| crystal | symmetry | system | functional | remark | result |
|---|---|---|---|---|---|
| HfNbMn2 | Fm-3m | neutral Nb vacancy, 32-atom cell | HSE06 | - | density of states within about 0.4 eV of the Fermi energy 0.391 states/eV per atom; spin polarisation in the vicinity of the Fermi level -36.86 %; total spin magnetic moment of the cell 9.36 μB; max. atomic spin moment m_s 1.517 μB |
| RbCuFCl2(100) surface | I4/mcm, #140 | 14.6 Å thick | PBEsol | doubtful: the k-mesh, or the interpolation on it, may be too coarse | density of states within about 0.2 eV of the Fermi energy 0.214 states/eV per atom |
| Hf2CN4(11-20) surface | P-3m1, #164 | 7.0 Å thick | HSE06 | - | average distance from each atom to its closest neighbor 1.687 Å; film thickness t from the outermost nuclear positions 5.864 Å; separation of the closest pair of atoms 1.221 Å |
| FeCoPt4Ni2 | I4/mmm, #139 | - | PBEsol | - | density of states within about 0.2 eV of the Fermi energy 1.168 states/eV per atom; spin polarisation in the vicinity of the Fermi level -33.49 %; VRH shear modulus G 111.4 GPa; VRH-averaged elastic modulus E 290.3 GPa; stiffness matrix element C11 354.9 GPa; stiffness matrix element C12 214.6 GPa |
| Hf2GaC(11-20) surface | P6_3/mmc, #194 | 8.1 Å thick | PBEsol | - | workfunction 3.21 eV |
| InAlAsSb | R3m | (11-20) surface, 6.5 Å film | HSE06 | - | computed VBM–CBM gap 0.78 eV |
| InGeTe | C2/m | - | LDA | - | computed VBM–CBM gap 0.00 eV |
| LaScPt2Ge2 | P-3m1, #164 | - | v2-sregTM | - | density of states within about 0.2 eV of the Fermi energy 0.368 states/eV per atom |
| CaMg3O12 | C2, #5 | - | HSE06 | - | cell volume per atom 10.1 Å3/atom |
| ScTiCu4Al2(110) surface | I4_1/amd, #141 | 8.6 Å thick | HSE06 | - | computed VBM–CBM gap 0.00 eV |
| MgRh2PtB | P4/mmm, #123 | - | vdW-DF3-opt2 | - | density of states within about 0.4 eV of the Fermi energy 0.643 states/eV per atom |
| Nb2Co3Ge | P6_3/mmc, #194 | - | PET-OMat-S (machine-learned potential) | - | enthalpy of formation -0.32 eV per atom |
| AgIBr2(100) surface | C2/m, #12 | 14.7 Å thick | r2SCAN+D4 | - | ionization potential 5.87 eV |
| TiGa3O6 | R3, #146 | - | PBEsol | - | cell volume per atom 10.0 Å3/atom |
| ZrNi2Si(10-10) surface | P6_3/mmc, #194 | 6.8 Å thick | PBEsol | - | density of states within about 0.2 eV of the Fermi energy 0.882 states/eV per atom |
| NaMg2AlS4(100) surface | I-42m, #121 | 9.0 Å thick | HSE06 | - | surface energy 0.77 J/m2 |
| NbMn2S6 | C2/m, #12 | freestanding sheet, 2 ML | rVV10 | - | computed VBM–CBM gap 0.00 eV |
| CrCoP | Pnma, #62 | - | vdW-DF-C09 | - | computed VBM–CBM gap 0.00 eV |
| NbTeBr3 | P2/c, #13 | neutral Nb-on-Te antisite defect, pure-element reservoirs, 40-atom supercell | r2SCAN+D3(BJ) | - | formation enthalpy 0.69 eV |
| Zr8NO2 | - | slab cut parallel to the (10-10) plane, ~12 Å thick, indexed on the ordered crystal's axes | HSEsol | - | workfunction 3.15 eV |
| ordered MgSiP1.5As0.5 | C2, #5 | - | PBEsol | - | computed width of the largest electronic gap close to E_F 1.108 eV; computed E_LUMO − E_HOMO 1.108 eV |
| Mg15Si | P-6m2, #187 | neutral vacancy on the Mg sublattice (site 3 of 5), 48 atoms per supercell | OFR2 | doubtful | density of states within about 0.4 eV of the Fermi energy 0.393 states/eV per atom |
| TiIrP(10-10) surface | P-62m, #189 | 21.5 Å thick | vdW-DF2 | - | computed VBM–CBM gap 0.00 eV |
| BiInSb2Te6 | - | As on the Te site (next to 1 In and 2 Sb) in a sheet, 1/12 substitution | LDA | - | max. atomic spin moment m_s 0.103 μB |